First-principles data

Calculations on Sr₂AlTaO₆ (strontium aluminum tantalate) [P6₃mc] with DFT-HSE06 yield a calculated smallest direct gap of 5.08 eV, a calculated E_g^SOC of 5.05 eV, a density of 6.28 g/cm^3 and a ΔE vs. competing phases of 88 meV atom⁻¹.